{"formula": "GeSiO4", "sg": "#113", "xc": "DFT (PBE)", "theoretical band-gap energy [eV]": 2.63}